{"compound": "Al5NiPd4", "space_group": "#123", "method": "SevenNet-0 (machine-learned potential)", "elastic constant C44 [GPa]": 45.09, "νH": 0.432, "polycrystalline P-wave velocity [km s⁻¹]": 4.982, "S-wave velocity of the polycrystalline material [km s⁻¹]": 1.722, "ΘD (elastic) [K]": 241.3}
{"compound": "CsSr2O6I", "space_group": "R3", "method": "SevenNet-0 (machine-learned potential)", "elastic constant C44 [GPa]": 23.68, "νH": 0.311, "polycrystalline P-wave velocity [km s⁻¹]": 4.387, "S-wave velocity of the polycrystalline material [km s⁻¹]": 2.296, "ΘD (elastic) [K]": 289.4}
{"compound": "InIrY2", "space_group": "#123", "method": "SevenNet-0 (machine-learned potential)", "remark": "doubtful: it relaxed to a cell whose proportions differ from the given one's by over 8%", "elastic constant C44 [GPa]": 21.97, "νH": 0.333, "polycrystalline P-wave velocity [km s⁻¹]": 3.150, "S-wave velocity of the polycrystalline material [km s⁻¹]": 1.576, "ΘD (elastic) [K]": 182.0}
{"compound": "VTaN", "space_group": "#156", "method": "PET-OMat-S (machine-learned potential)", "elastic constant C44 [GPa]": 65.13, "νH": 0.328, "polycrystalline P-wave velocity [km s⁻¹]": 5.628, "S-wave velocity of the polycrystalline material [km s⁻¹]": 2.849, "ΘD (elastic) [K]": 413.4}
{"compound": "BaAg2", "space_group": "P6/mmm", "method": "PET-MAD-S 1.6 (machine-learned potential)", "elastic constant C44 [GPa]": 16.96, "νH": 0.331, "polycrystalline P-wave velocity [km s⁻¹]": 3.103, "S-wave velocity of the polycrystalline material [km s⁻¹]": 1.560, "ΘD (elastic) [K]": 168.8}
{"compound": "Cu7Co7Ru2", "space_group": "#156", "method": "MACE-MPA-0 (machine-learned potential)", "elastic constant C44 [GPa]": 56.78, "νH": 0.310}
{"compound": "AgNiCo2", "space_group": "#139", "method": "EAM (force field)", "elastic constant C44 [GPa]": 65.13, "νH": 0.371}
{"compound": "RhRu3", "space_group": "#187", "method": "MACE-MPA-0 (machine-learned potential)", "elastic constant C44 [GPa]": 164.3, "νH": 0.261}
{"compound": "Rh2LaP2", "space_group": "#139", "method": "PET-OMAD-S (machine-learned potential)", "elastic constant C44 [GPa]": 63.36, "νH": 0.336, "polycrystalline P-wave velocity [km s⁻¹]": 5.278, "S-wave velocity of the polycrystalline material [km s⁻¹]": 2.623, "ΘD (elastic) [K]": 343.5}
{"compound": "CuAgY", "space_group": "#107", "method": "PET-OMAD-S (machine-learned potential)", "elastic constant C44 [GPa]": 34.32, "νH": 0.338, "polycrystalline P-wave velocity [km s⁻¹]": 4.091, "S-wave velocity of the polycrystalline material [km s⁻¹]": 2.023, "ΘD (elastic) [K]": 254.4}
{"compound": "MgAg2Cu", "space_group": "I-4m2", "method": "EAM (force field)", "elastic constant C44 [GPa]": 42.95, "νH": 0.386}
{"compound": "CuBaTeO6", "space_group": "#149", "method": "SevenNet-0 (machine-learned potential)", "elastic constant C44 [GPa]": 29.21, "νH": 0.332, "polycrystalline P-wave velocity [km s⁻¹]": 4.758, "S-wave velocity of the polycrystalline material [km s⁻¹]": 2.388, "ΘD (elastic) [K]": 321.5}
{"compound": "Mn3Nb2Ge", "space_group": "#194", "method": "MACE-MPA-0 (machine-learned potential)", "elastic constant C44 [GPa]": 51.42, "νH": 0.334}
{"compound": "Ti6PtGe2", "space_group": "P-62m", "method": "PET-OMat-S (machine-learned potential)", "elastic constant C44 [GPa]": 70.97, "νH": 0.322, "polycrystalline P-wave velocity [km s⁻¹]": 5.473, "S-wave velocity of the polycrystalline material [km s⁻¹]": 2.803, "ΘD (elastic) [K]": 366.1}
{"compound": "WTa8", "space_group": "#139", "method": "PET-OMAD-S (machine-learned potential)", "elastic constant C44 [GPa]": 32.86, "νH": 0.422, "polycrystalline P-wave velocity [km s⁻¹]": 3.598, "S-wave velocity of the polycrystalline material [km s⁻¹]": 1.321, "ΘD (elastic) [K]": 172.3}
{"compound": "Pt5Ag4", "space_group": "#139", "method": "PET-OMAD-S (machine-learned potential)", "elastic constant C44 [GPa]": 66.12, "νH": 0.373, "polycrystalline P-wave velocity [km s⁻¹]": 3.975, "S-wave velocity of the polycrystalline material [km s⁻¹]": 1.790, "ΘD (elastic) [K]": 240.4}